CuAlTe2 [I-42d], -1.6% biaxial strain in the (001) plane
functional: PBEsol
remark: without LO-TO splitting
highest zone-center phonon: 324 cm-1

ordered YIn0.5Ga0.5N2 [Amm2, #38]
functional: LDA
remark: without LO-TO splitting
highest zone-center phonon: 603 cm-1

Ni3Cu [P4/mmm, #123]
functional: LDA
remark: without LO-TO splitting
highest zone-center phonon: 310 cm-1

La3YIn4S12 [Pm]
functional: r2SCAN
remark: without LO-TO splitting
highest zone-center phonon: 326 cm-1